DFT results

crystal & symmetry & case & theory & result \\
\hline
ordered Ca0.5Sr0.5F2 & R-3m & F_i (q = 0), 24-atom supercell & DFT-PBE & net spin moment of the cell 1 μB; largest spin moment on one atom 0.420 μB \\
ZrTaIr2Si2(100) slab & Pmn21 & film 5.8 angstroms in thickness & DFT-r2SCAN & work function 4.61 eV \\
lithium nitrate (LiNO3) & R-3c & - & DFT-PBEsol & volume 9.4 Å³/atom \\
MnGa4 & Im-3m & Mn_i (q = 0), 30-atom cell, Mn-rich growth conditions & DFT-PBE & defect formation energy 1.02 eV \\